Ba-Ga compound Ba<sub>5</sub>Ga<sub>4</sub> (C2/m, monoclinic) by r²SCAN → N_5d(E<sub>F</sub>) of Ba in states/(eV·Ba atom) 0.57, N_4s(E<sub>F</sub>) of Ga in states/(eV·Ga atom) 0.021, N_4p(E<sub>F</sub>) of Ga in states/(eV·Ga atom) 0.35
Ti-Co-Rh compound TiCo<sub>4</sub>Rh (F-43m, cubic) by r²SCAN → N_3d(E<sub>F</sub>) of Ti in states/(eV·Ti atom) 0.84, N_3d(E<sub>F</sub>) of Co in states/(eV·Co atom) 0.64, N_4d(E<sub>F</sub>) of Rh in states/(eV·Rh atom) 0.38